WTa3Se8 (tungsten tantalum selenide) (P-6m2, No. 187) by HSEsol => density of states within about 0.4 eV of the Fermi level 0.395 states/eV per atom
CoSnF6 (cobalt tin fluoride) (I4/m, No. 87), non-spin-polarized by HSE06 => density of states within about 0.4 eV of the Fermi level 0.190 states/eV per atom